Crystal, Symmetry, Method, Result
Na2Ni2NpTe4, C2/m, r²SCAN+rVV10, average Na Bader charge 0.86 e; average Ni Bader charge 0.15 e; average Np Bader charge 1.58 e; average Te Bader charge -0.90 e
Mg₃NiPt₂In₃, P6̄2m, r2SCAN meta-GGA, Fermi-level density of states 0.30 per eV per atom
Rb₂CdGeBr₆, R3̄, r²SCAN+rVV10, density of states effective mass for electrons 0.64 m_0; effective density of states in the conduction band at 300 K 1.3e+19 per cm³; energy separation to the next conduction band 2.33 eV; effective hole mass 0.68 m_0; mdh* 2.1 m_0; effective density of states for holes at T = 300 K 7.7e+19 per cm³
Sr2Pd4SnGe3, P-4m2, r2SCAN meta-GGA, imaginary part of the interband dielectric function at 3 eV 4.3; imaginary part of the interband dielectric function at 5 eV 7.3
RaMn(PO4)2, C2/m, r²SCAN+U, E(VB) − E(VB−1) in the spin channel of the valence-band maximum 0.02 eV
Nd7VO4Se8, Pbam, r2SCAN meta-GGA, effective density of states for holes at T = 300 K 5.5e+20 per cm³; E(VB) − E(VB−1) in the spin channel of the valence-band maximum 0.00 eV; absolute energy difference between the majority- and minority-spin VBMs 0.81 eV
SmNi₄Si, Cmmm, r2SCAN meta-GGA, number of 5d electrons per samarium atom in filled states 2.4; centre of gravity of the occupied Sm 5d states with respect to the Fermi energy -2.94 eV; number of 3d electrons per nickel atom in filled states 8.9; centre of gravity of the occupied Ni 3d states with respect to the Fermi energy -2.02 eV; number of 3p electrons per silicon atom in filled states 3.1; centre of gravity of the occupied Si 3p states with respect to the Fermi energy -4.29 eV
La2RhN3, Immm, r2SCAN meta-GGA, stiffness coefficient c44 83.0 GPa; stiffness coefficient c55 76.2 GPa; stiffness coefficient c66 63.3 GPa
Bi₂Sn₂Se₅, P3̄m1, r²SCAN shifted to the HSE06 gap with spin–orbit coupling, refractive index n (λ → ∞) 5.73; high-frequency dielectric constant 32.9; index of refraction n for 589 nm light 5.12; Δn (long-wavelength limit) 0.593; birefringence Δn at 589 nm 0.529; direct absorption onset at α = 1 μm⁻¹ 0.31 eV
Sc3AlC4, Immm, r2SCAN meta-GGA, imaginary part of the interband dielectric function at 0.5 eV 21; imaginary part of the interband dielectric function at 0.75 eV 22; imaginary part of the interband dielectric function at 1 eV 24; imaginary part of the interband dielectric function at 1.25 eV 17; imaginary part of the interband dielectric function at 1.5 eV 12; imaginary part of the interband dielectric function at 2 eV 10
RaCuAmS₃, Cmcm, r2SCAN meta-GGA, calculated energy gap including spin-orbit interaction 0.00 eV
YRh4Ga2, Pnma, r2SCAN meta-GGA, ρ × λ (worst axis) 33.0 ×10⁻¹⁶ Ω m²
Hf₂ZrCo₂Pd₂As₄, Pm, r2SCAN meta-GGA, DOS at the Fermi level (SOC included) 0.34 per eV per atom
Rb₂P₂S₆, Immm, r²SCAN+rVV10, modulus of rigidity 8.4 GPa; Young modulus 21.1 GPa; Poisson's ratio (μ) 0.26; mass per unit volume 2.65 g/cc; incompressibility K 13.9 GPa; elastic anisotropy (universal index) 1.4
Ni₃Pd₂In₈, Cmmm, r2SCAN meta-GGA, closest Ni–In contact distance 2.68 angstrom; closest Pd–In contact distance 2.73 angstrom
CaHfPd₆, P4/mmm, r2SCAN meta-GGA, average Bader volume per Ca atom 11.5 Å³; average Bader volume per Hf atom 12.3 Å³; average Bader volume per Pd atom 18.0 Å³
beta-gallium selenide, P6₃/mmc, r²SCAN+rVV10, number of 4s electrons per gallium atom in filled states 1.1; centre of gravity of the occupied Ga 4s states with respect to the top of the valence band -6.87 eV; number of 4p electrons per gallium atom in filled states 1.8; number of 4p electrons per selenium atom in filled states 4.4; centre of gravity of the occupied Se 4p states with respect to the top of the valence band -3.28 eV
Zr₄Ni₃Pd, Pmm2, r2SCAN meta-GGA, R(450 nm) 50 %; R(550 nm) 53 %; R(633 nm) 54 %; R(650 nm) 54 %
CsAgNiCl₆, P312, r²SCAN+U+rVV10, closest Ni–Cl contact distance 2.40 angstrom; closest Ag–Cl contact distance 2.50 angstrom; closest Cs–Cl contact distance 3.41 angstrom
Ca₆AgZn₂, Immm, r2SCAN meta-GGA, atomic volume 31.1 A^3/atom
C₁₀H₁₀K₂O₈S₂, P2₁/c, r²SCAN+rVV10, number of 2p electrons per oxygen atom in filled states 4.9; centre of gravity of the occupied O 2p states with respect to the top of the valence band -3.54 eV; number of 3p electrons per sulfur atom in filled states 1.5; centre of gravity of the occupied S 3p states with respect to the top of the valence band -7.00 eV
Y₄Cu₃O₄S₄, I4̄2m, r2SCAN meta-GGA, closest Y–O contact distance 2.22 angstrom; closest Cu–S contact distance 2.34 angstrom
potassium monofluorophosphate, Pnma, r2SCAN meta-GGA, closest P–O contact distance 1.51 angstrom; closest P–F contact distance 1.64 angstrom; closest K–F contact distance 2.66 angstrom; closest K–O contact distance 2.67 angstrom
K₅AuBr₄, C2/m, r²SCAN+rVV10, atomic volume 35.1 A^3/atom
C14H14BrNO5, P21, r²SCAN with spin–orbit coupling, spin-orbit-induced spin splitting in the valence band 0.00 meV; conduction-band spin splitting 0.00 meV
TiMo₂Se₂S₄, P3m1, r²SCAN+rVV10, closest Mo–S contact distance 2.42 angstrom; closest Ti–Se contact distance 2.51 angstrom
MnPt₆Sb, P4/mmm, r2SCAN meta-GGA, logarithmic derivative of the magnetic moment with respect to volume 0.39; incompressibility K 218 GPa
NiSc₂NpO₈, C2/m, r²SCAN+U, hole mass along the b-axis 2.2 m_0; hole effective mass at 22 degrees from the direction perpendicular to the ab plane 2.3 m_0; mh* at 18° from [101̄] 15 m_0
Th₂(BO₄)(PO₄), P2₁/c, r²SCAN shifted to the HSE06 gap, RI at 589 nm (vibration direction 43° from a) 1.91; RI at 589 nm (29° from the c axis) 1.93; index of refraction along b at a wavelength of 589 nm 1.95
Y₃Ru₂Sn₃, C2/m, r2SCAN meta-GGA, L* value 77; CIELAB red-green coordinate a* 0.00; b* 2; colour coordinate C* (CIELAB) 2
MgAg₁₄In, Amm2, r2SCAN meta-GGA, average Mg Bader charge 1.56 e; average Ag Bader charge -0.12 e; average In Bader charge 0.11 e
ordered ZnSnSb₁.₅As₀.₅, C2, r²SCAN+rVV10, energy above the convex hull 11 meV atom⁻¹; atomisation energy per atom 2.83 eV/atom; mass per unit volume 5.70 g/cc; formation energy E_f calculated with spin–orbit coupling (SOC) -0.113 eV/atom